First-principles data

amorphous SiO2 surface model (OH coverage = 4.1 nm⁻²), loss peak (mostly the rock of CH3 bonded to O) in the infrared difference spectrum (after less before, reacting groups only, field normal to the surface, 20 cm-1 line width) of the step O-H* + O-Hf(OMe)3* → (O)2Hf(OMe)2* + MeOH (earlier: Hf(OMe)4 monomer binds at O-H and loses OMe as MeOH), 1.5 nm² cell | r2SCAN+rVV10 (remark: not checked against measurements; one small patch, and a learned potential made the glass; the product may have lower forms) | infrared intensity lost (per cell, as that of one line of the same height): 150 km/mol